## FFeO [I4₁/a, tetragonal]
r2SCAN+U results
mean Bader charge on iron atoms: 1.98 e
mean Bader charge on oxygen atoms: -1.19 e
mean Bader charge on fluorine atoms: -0.79 e

## In₂NOSr₆ [Fm3̄m, cubic]
r2SCAN+rVV10 results
mean Bader charge on strontium atoms: 1.31 e
mean Bader charge on indium atoms: -2.11 e
mean Bader charge on oxygen atoms: -1.57 e
mean Bader charge on nitrogen atoms: -2.04 e

## Mg₂Rh₃ [C2/m, monoclinic]
DFT-r2SCAN results
mean Bader charge on magnesium atoms: 1.54 e
mean Bader charge on rhodium atoms: -1.03 e

## As₂Co₂O₇ [Cm, monoclinic]
r2SCAN+U results
mean Bader charge on cobalt atoms: 1.48 e
mean Bader charge on arsenic atoms: 2.88 e
mean Bader charge on oxygen atoms: -1.25 e

## PRhTe [Pbca, orthorhombic]
DFT-r2SCAN results
mean Bader charge on rhodium atoms: -0.07 e
mean Bader charge on phosphorus atoms: -0.06 e
mean Bader charge on tellurium atoms: 0.13 e

## NpPS₄ [I4₁/acd, tetragonal]
DFT-r2SCAN results
mean Bader charge on neptunium atoms: 1.95 e
mean Bader charge on phosphorus atoms: 1.63 e
mean Bader charge on sulfur atoms: -0.89 e

## Mg2Pd3Ga2 [C2/m]
DFT-r2SCAN results
mean Bader charge on magnesium atoms: 1.60 e
mean Bader charge on palladium atoms: -1.05 e
mean Bader charge on gallium atoms: -0.02 e

## AuB₂Zr₂ [Cmmm, orthorhombic]
DFT-r2SCAN results
mean Bader charge on zirconium atoms: 1.65 e
mean Bader charge on gold atoms: -1.25 e
mean Bader charge on boron atoms: -1.03 e

## Bi₃CuS₆Sr [Pmc2₁, orthorhombic]
DFT-r2SCAN results
mean Bader charge on strontium atoms: 1.54 e
mean Bader charge on bismuth atoms: 1.36 e
mean Bader charge on copper atoms: 0.47 e
mean Bader charge on sulfur atoms: -1.02 e

## Cd(BrO₃)₂·2H₂O [P2₁2₁2₁, orthorhombic]
r2SCAN+rVV10 results
mean Bader charge on cadmium atoms: 1.45 e
mean Bader charge on hydrogen atoms: 0.63 e
mean Bader charge on bromine atoms: 2.14 e
mean Bader charge on oxygen atoms: -1.03 e

## Na2ZnAsH [P21/m]
DFT-r2SCAN results
mean Bader charge on sodium atoms: 0.83 e
mean Bader charge on zinc atoms: 0.46 e
mean Bader charge on arsenic atoms: -1.49 e
mean Bader charge on hydrogen atoms: -0.63 e

## CsGeH₃ [Pnma, orthorhombic]
DFT-r2SCAN results
mean Bader charge on cesium atoms: 0.82 e
mean Bader charge on germanium atoms: 0.54 e
mean Bader charge on hydrogen atoms: -0.45 e

## C₂Hf₄Sb [Cmcm, orthorhombic]
DFT-r2SCAN results
mean Bader charge on hafnium atoms: 1.54 e
mean Bader charge on carbon atoms: -2.25 e
mean Bader charge on antimony atoms: -1.64 e

## AuBa₂Zn [Amm2, orthorhombic]
DFT-r2SCAN results
mean Bader charge on barium atoms: 1.07 e
mean Bader charge on gold atoms: -1.45 e
mean Bader charge on zinc atoms: -0.70 e

## RbKTeO3 [P-3]
DFT-r2SCAN results
mean Bader charge on rubidium atoms: 0.86 e
mean Bader charge on potassium atoms: 0.86 e
mean Bader charge on tellurium atoms: 2.12 e
mean Bader charge on oxygen atoms: -1.28 e

## C₁₀H₁₀CdI₂N₁₀ [P1̄, triclinic]
r2SCAN+rVV10 results
mean Bader charge on cadmium atoms: 1.00 e
mean Bader charge on carbon atoms: 0.87 e
mean Bader charge on nitrogen atoms: -1.13 e
mean Bader charge on hydrogen atoms: 0.27 e
mean Bader charge on iodine atoms: -0.55 e

## Co₃MgP₄Ru₃ [P6̄m2, hexagonal]
DFT-r2SCAN results
mean Bader charge on magnesium atoms: 1.65 e
mean Bader charge on cobalt atoms: 0.30 e
mean Bader charge on ruthenium atoms: -0.28 e
mean Bader charge on phosphorus atoms: -0.43 e

## Rb₂Se₄TlV [I4̄2m, tetragonal]
r2SCAN+rVV10 results
mean Bader charge on rubidium atoms: 0.80 e
mean Bader charge on thallium atoms: 0.52 e
mean Bader charge on vanadium atoms: 1.44 e
mean Bader charge on selenium atoms: -0.89 e

## NbPdSe₅ [Cmcm, orthorhombic]
r2SCAN+rVV10 results
mean Bader charge on palladium atoms: 0.25 e
mean Bader charge on niobium atoms: 1.70 e
mean Bader charge on selenium atoms: -0.39 e

## OZn [I4/m, tetragonal]
DFT-r2SCAN results
mean Bader charge on zinc atoms: 1.29 e
mean Bader charge on oxygen atoms: -1.29 e

## C₆H₄O₄N₂·2H₂O [P1̄, triclinic]
r2SCAN+rVV10 results
mean Bader charge on carbon atoms: 0.98 e
mean Bader charge on hydrogen atoms: 0.52 e
mean Bader charge on oxygen atoms: -1.25 e
mean Bader charge on nitrogen atoms: -1.27 e

## Ca3CdN [Pm-3m]
DFT-r2SCAN results
mean Bader charge on calcium atoms: 1.34 e
mean Bader charge on cadmium atoms: -1.94 e
mean Bader charge on nitrogen atoms: -2.09 e

## Sr2NiRh [R3m]
r2SCAN+rVV10 results
mean Bader charge on strontium atoms: 0.96 e
mean Bader charge on nickel atoms: -0.64 e
mean Bader charge on rhodium atoms: -1.28 e

## Pd₄Sc₄Y₅ [I4/m, tetragonal]
DFT-r2SCAN results
mean Bader charge on yttrium atoms: 1.36 e
mean Bader charge on scandium atoms: 0.86 e
mean Bader charge on palladium atoms: -2.56 e